LAK on r²SCAN+rVV10 geometries predicts that V-doped 2H-WS2 (P63/mmc) with 4.17% of W sites substituted (7.7×10²⁰ cm⁻³) (ordered uncharged dopants in a bulk layered crystal, r2SCAN+rVV10-optimized lattice of the undoped material, spin-orbit effects ignored) (remark: not checked against measurements) has a Fermi level depth below the valence band maximum (undoped host, rigid-band approximation, same hole concentration) of 0.437 eV and a N(EF) of the undoped host with rigid bands at the same hole concentration of 3e+21 per eV per cm³. HSE06 on r²SCAN+rVV10 geometries gives Nb-doped 2H-MoSe2 (P63/mmc) with 4.17% of Mo sites substituted (6.7×10²⁰ cm⁻³) (ordered uncharged dopants in a bulk layered crystal, r2SCAN+rVV10-optimized lattice of the undoped material, spin-orbit effects ignored) (remark: not checked against measurements; the sampled k-points may miss some valleys) an EV − EF (undoped host with the same number of holes in jellium) of 0.320 eV. r²SCAN predicts that Be-doped InAs (F-43m, 6.6×10²⁰ cm⁻³, 3.7% of In sites substituted) (periodically repeated neutral impurity, at the pure host's r2SCAN+rVV10 lattice constants, SOC not included) (remark: not checked against measurements) has a Fermi level depth below the valence band maximum (undoped host, rigid-band approximation, same hole concentration) of 0.203 eV and a N(EF) of the undoped host with rigid bands at the same hole concentration of 5e+21 per eV per cm³. LAK on r²SCAN geometries gives Fd-3m Ge_(1−x)Ga_x with x = 1.85% (8.1×10²⁰ substitutional Ga atoms per cm³) (non-SOC calculation, ordered array of neutral impurities, host at its undoped r2SCAN lattice constants, conduction band edge defined at L) (remark: not checked against measurements) a Fermi level depth below the valence band maximum (undoped host, rigid-band approximation, same hole concentration) of 0.358 eV and a N(EF) of the undoped host with rigid bands at the same hole concentration of 3.8e+21 per eV per cm³. HSE06 on r²SCAN geometries gives InAs (F-43m) with Mg on 3.7% of the In sites (6.6×10²⁰ cm⁻³) (periodic array of neutral dopants, at the undoped r2SCAN+rVV10 lattice, no spin-orbit coupling) (remark: not checked against measurements) an E_VBM − EF of 0.208 eV and a conduction band minimum relative to the Fermi level of 0.652 eV. TASK on r²SCAN geometries predicts that B-doped 3C-SiC (F-43m) with 6.25% of the C sites substituted (3.0×10²¹ cm⁻³) (neutral dopants on a regular lattice, r2SCAN cell of the dopant-free crystal, SOC off) (remark: not checked against measurements; the Fermi level is uncertain) has an E_VBM − EF of 0.200 eV and a conduction band minimum relative to the Fermi level of 1.833 eV. LAK on r²SCAN geometries predicts that Fd-3m Ge_(1−x)B_x with x = 0.463% (2.0×10²⁰ substitutional B atoms per cm³) (non-SOC calculation, ordered array of neutral impurities, host at its undoped r2SCAN lattice constants, conduction band edge defined at L) (remark: not checked against measurements) has a Fermi level depth below the valence band maximum (undoped host, rigid-band approximation, same hole concentration) of 0.150 eV and a N(EF) of the undoped host with rigid bands at the same hole concentration of 2.1e+21 per eV per cm³. LAK on r²SCAN geometries predicts that InP (F-43m) with C on 3.7% of the P sites (7.3×10²⁰ cm⁻³) (periodic array of neutral dopants, at the undoped r2SCAN+rVV10 lattice, no spin-orbit coupling) (remark: not checked against measurements) has an EV − EF (undoped host with the same number of holes in jellium) of 0.184 eV. LAK on r²SCAN geometries gives crystalline InP (F-43m) containing 6.25 Be_In impurities per hundred In sites (1.2×10²¹ cm⁻³) (periodically repeated neutral impurity, at the pure host's r2SCAN+rVV10 lattice constants, SOC not included) (remark: not checked against measurements) an EV − EF (undoped host with the same number of holes in jellium) of 0.256 eV. LAK on r²SCAN geometries predicts that crystalline InP (F-43m) containing 6.25 Si_P impurities per hundred P sites (1.2×10²¹ cm⁻³) (periodically repeated neutral impurity, at the pure host's r2SCAN+rVV10 lattice constants, SOC not included) (remark: not checked against measurements) has a Fermi level depth below the valence band maximum (undoped host, rigid-band approximation, same hole concentration) of 0.258 eV and a N(EF) of the undoped host with rigid bands at the same hole concentration of 7.5e+21 per eV per cm³. HSE06 on r²SCAN geometries gives crystalline GaAs (F-43m) containing 6.25 C_As impurities per hundred As sites (1.4×10²¹ cm⁻³) (neutral dopants on a regular lattice, r2SCAN cell of the dopant-free crystal, SOC off) (remark: not checked against measurements) an E_VBM − EF of 0.328 eV and a conduction band minimum relative to the Fermi level of 1.362 eV. LAK on r²SCAN geometries gives In-doped SiGe (F-43m, 7.3×10²⁰ cm⁻³, 3.12% of Si sites substituted) (long-range-ordered alloy, regularly spaced neutral dopants, constrained to the pristine r2SCAN cell, no SO coupling) (remark: not checked against measurements) a Fermi level depth below the valence band maximum (undoped host, rigid-band approximation, same hole concentration) of 0.289 eV and a N(EF) of the undoped host with rigid bands at the same hole concentration of 4.1e+21 per eV per cm³. TASK on r²SCAN geometries predicts that InP (F-43m) with Si on 1.56% of the P sites (3.1×10²⁰ cm⁻³) (periodic array of neutral dopants, at the undoped r2SCAN+rVV10 lattice, no spin-orbit coupling) (remark: not checked against measurements) has an EV − EF (undoped host with the same number of holes in jellium) of 0.116 eV. HSE06 on r²SCAN geometries predicts that B-doped Si3Ge (P-4m2, 1.5×10²¹ cm⁻³, 12.5% of Ge sites substituted) (long-range-ordered alloy, regularly spaced neutral dopants, constrained to the pristine r2SCAN cell, no SO coupling) (remark: not checked against measurements) has a Fermi level depth below the valence band maximum (undoped host, rigid-band approximation, same hole concentration) of 0.423 eV and a N(EF) of the undoped host with rigid bands at the same hole concentration of 5.9e+21 per eV per cm³. r²SCAN predicts that In-doped SiGe (F-43m, 7.3×10²⁰ cm⁻³, 3.12% of Ge sites substituted) (long-range-ordered alloy, regularly spaced neutral dopants, constrained to the pristine r2SCAN cell, no SO coupling) (remark: not checked against measurements) has an E_VBM − EF of 0.276 eV and a conduction band minimum relative to the Fermi level of 0.946 eV. TASK on r²SCAN geometries predicts that Be-doped GaAs (F-43m, 3.4×10²⁰ cm⁻³, 1.56% of Ga sites substituted) (neutral dopants on a regular lattice, r2SCAN cell of the dopant-free crystal, SOC off) (remark: not checked against measurements) has an EV − EF (undoped host with the same number of holes in jellium) of 0.151 eV.